Calculated properties

compound  system  theory  remark  SD of E_f over sites next to voids (q = 0) [eV]
molecule of N2 occupying an interstice of an amorphous InGaZnO4 network quenched at 3 kelvin per picosecond  n-type limit with EF at the CBM, vs. N2 gas  DFT-r2SCAN  a learned potential made the glass; not checked against measurements; without dispersion  0.19